(3-aminopropyl)triethoxysilane adsorbed on hydroxylated α-Al2O3(0001), with 15.3 bridging OH per nm² (coverage 0.73 per nm², intact) was studied in RPBE-D3//r²SCAN+rVV10 (remark: not checked against measurements), where its adsorption energy E_ads (negative = exothermic) equals -1.45 eV.

C2H2 adsorbed on α-cristobalite SiO2(101) with a mixed termination of 2.4 trimethylsiloxy and 2.4 OH nm⁻² (undissociated, 0.61 molecules/nm²) was studied in HSE06-D3//r²SCAN+rVV10 (remark: not checked against measurements; one of several forms of this termination; at best metastable, as a reacted form is lower in r2SCAN+rVV10), where its adsorption energy E_ads (negative = exothermic) equals -0.38 eV.

BMe3 adsorbed on Si(100)-(2×1), with one H on each dimer atom (undissociated, 0.85 molecules/nm²) was studied in RPBE-D3//r²SCAN+rVV10 (remark: not checked against measurements), where its adsorption energy E_ads (negative = exothermic) equals -0.28 eV.

HN(CH3)2 adsorbed on Co/Si-terminated CoSi2(110) was studied in optB88-vdW//rev-vdW-DF2 (remark: the same calculation in rev-vdW-DF2 missed its lab check), where its E_ads (negative if bound) equals -1.30 eV and its formation energy (gas-phase references: CH4, NH3, H2) equals 0.57 eV.